## Ag<sub>2</sub>AuZn (P4/mmm)
r2SCAN results
absorptive part of the interband relative permittivity at 3 eV: 4.8
absorptive part of the interband relative permittivity at 5 eV: 4.3

## C<sub>2</sub>GaHf<sub>4</sub>S (P-6m2)
r2SCAN results
absorptive part of the interband relative permittivity at 0.5 eV: 45
absorptive part of the interband relative permittivity at 0.75 eV: 35
absorptive part of the interband relative permittivity at 1 eV: 29
absorptive part of the interband relative permittivity at 1.25 eV: 22
absorptive part of the interband relative permittivity at 1.5 eV: 24
absorptive part of the interband relative permittivity at 2 eV: 16

## AuHf<sub>3</sub>In<sub>2</sub> (P4/mmm)
r2SCAN results
absorptive part of the interband relative permittivity at 3 eV: 14
absorptive part of the interband relative permittivity at 5 eV: 12

## MoNi<sub>2</sub>Si<sub>3</sub> (Pmc2<sub>1</sub>)
r2SCAN results
absorptive part of the interband relative permittivity at 0.5 eV: 17
absorptive part of the interband relative permittivity at 0.75 eV: 14
absorptive part of the interband relative permittivity at 1 eV: 15
absorptive part of the interband relative permittivity at 1.25 eV: 21
absorptive part of the interband relative permittivity at 1.5 eV: 22
absorptive part of the interband relative permittivity at 2 eV: 17

## HfGeSe (P4/nmm)
r2SCAN results
absorptive part of the interband relative permittivity at 3 eV: 13
absorptive part of the interband relative permittivity at 5 eV: 14

## GeNSc<sub>2</sub> (R-3m)
r2SCAN results
absorptive part of the interband relative permittivity at 0.5 eV: 29
absorptive part of the interband relative permittivity at 0.75 eV: 27
absorptive part of the interband relative permittivity at 1 eV: 26
absorptive part of the interband relative permittivity at 1.25 eV: 24
absorptive part of the interband relative permittivity at 1.5 eV: 22
absorptive part of the interband relative permittivity at 2 eV: 17

## ordered Ba<sub>0.5</sub>Ca<sub>0.5</sub>Mg (P4/mmm)
r2SCAN results
absorptive part of the interband relative permittivity at 0.5 eV: 88
absorptive part of the interband relative permittivity at 0.75 eV: 33
absorptive part of the interband relative permittivity at 1 eV: 17
absorptive part of the interband relative permittivity at 1.25 eV: 10
absorptive part of the interband relative permittivity at 1.5 eV: 9.4
absorptive part of the interband relative permittivity at 2 eV: 12

## AlCo<sub>3</sub> (Fm-3m)
r2SCAN results
absorptive part of the interband relative permittivity at 0.5 eV: 14
absorptive part of the interband relative permittivity at 0.75 eV: 9.9
absorptive part of the interband relative permittivity at 1 eV: 24
absorptive part of the interband relative permittivity at 1.25 eV: 30
absorptive part of the interband relative permittivity at 1.5 eV: 24
absorptive part of the interband relative permittivity at 2 eV: 12